Calculated properties

## SiC (polytype 3C, space group F-43m, dopant Ti, C-site dopant occupancy 6.25%, concentration 3.0×10²¹ cm⁻³), periodic array of neutral dopants, at the undoped r2SCAN lattice, site symmetry 3m, no spin-orbit coupling
HSE06 on r²SCAN geometries results
remark: not checked against measurements; the valence band edge is ill-defined
calculated lowest in-gap IB mean energy, E − E_VBM: 1.13 eV
calculated lower edge of the lowest in-gap impurity band relative to the VBM: 0.91 eV
calculated top of the lowest impurity-state band in the gap above the valence band maximum: 1.42 eV
occupancy of the lowest in-gap impurity band: 100 %
Ti site-projected fraction of the lowest impurity band in the gap: 45 %
Ti neighbor projection of the lowest in-gap impurity band: 23 %